Simulation summary

r2SCAN+rVV10 gives a (211)-oriented surface of VCo in Pm-3m a surface formation energy of 3.32 J/m².

Measurements on Bi2O3 (P21/c) find a formation enthalpy of -137.1 kcal/mol (291 K). r2SCANh predicts that Bi2O3 in I213 has a formation enthalpy of -0.99 eV per atom.

r²SCAN predicts that the (101) surface of Sr4Ca4Ti3Ge5O24 in I41/a (remark: perhaps lowered by a distortion) has a surface formation energy of 1.51 J/m².

HSE06 predicts that Al2BiP in I-42d has a calculated smallest valence-to-conduction band separation at the same k-point of 1.45 eV and a calculated SOC-corrected band gap of 1.17 eV.